DFT results

With r²SCAN, we obtain for C2GeV4 (Cmcm) a reflectance at a wavelength of 450 nm of 46 %, a reflectance at a wavelength of 550 nm of 51 %, a reflectance at a wavelength of 633 nm of 55 % and a reflectance at a wavelength of 650 nm of 57 %.
With r²SCAN, we obtain for Fe2Ti2Zn (Immm) a reflectance at a wavelength of 450 nm of 53 %, a reflectance at a wavelength of 550 nm of 53 %, a reflectance at a wavelength of 633 nm of 52 % and a reflectance at a wavelength of 650 nm of 53 %.
Calculations on Cs2SrNpO6 (Fm-3m) with r²SCAN yield a reflectance at a wavelength of 450 nm of 24 %, a reflectance at a wavelength of 550 nm of 17 %, a reflectance at a wavelength of 633 nm of 13 % and a reflectance at a wavelength of 650 nm of 13 %.
Calculations on NaRh2GeAs (I4mm) with r²SCAN yield a reflectance at a wavelength of 450 nm of 47 %, a reflectance at a wavelength of 550 nm of 50 %, a reflectance at a wavelength of 633 nm of 49 % and a reflectance at a wavelength of 650 nm of 49 %.